First-principles data

Crystal & Case & Theory & Remark & Result \\
\hline
amorphous Ga-Zn oxide (Ga:Zn = 1:5) & Zn atom (bonded to 4 O; 2.28 Å from the defect) at an O vacancy holding one H (charge +1; as H on metal; the missing O was bonded to 5 Zn; nearest metals Zn at 1.9 Å, Zn at 2.3 Å, Zn at 2.3 Å, Zn at 2.4 Å and Zn at 2.7 Å) & HSE06 on r²SCAN geometries & such values missed their lab check; a learned potential made the glass & quadrupole coupling C_Q of ⁶⁷Zn 14.6 MHz \\
amorphous 2:1:3 indium-gallium-zinc oxide & Zn atom (bonded to 4 O at 1.93 to 2.01 Å), quenched structure 7, no defects & HSE06 on r²SCAN geometries & such values missed their lab check; a learned potential made the glass & quadrupole coupling C_Q of ⁶⁷Zn -17.7 MHz \\
amorphous In-Zn oxide (In:Zn = 1:5) & Zn atom (bonded to 4 O and 1 H; to 4 O without the defect; 1.78 Å from the defect) at an O vacancy with one H 2.7 Å away (charge -1; as H on metal; the missing O was bonded to 4 Zn; the metals nearest to the vacant site are Zn at 1.6 Å, Zn at 1.7 Å, Zn at 1.7 Å, Zn at 2.8 Å and Zn at 3.1 Å) & r²SCAN & such values missed their lab check; a learned potential made the glass; metals trap two of the electrons, and in HSE06 such forms are almost never as stable as charge +1 & quadrupole coupling C_Q of ⁶⁷Zn 8.0 MHz; field-gradient asymmetry η 0.28 \\
non-crystalline In-Zn oxide of metal composition In:Zn = 1:2 & Zn atom (bonded to 5 O at 1.95 to 2.18 Å), quenched structure 4, no defects & HSE06 on r²SCAN geometries & such values missed their lab check; a learned potential made the glass & quadrupole coupling C_Q of ⁶⁷Zn 17.6 MHz \\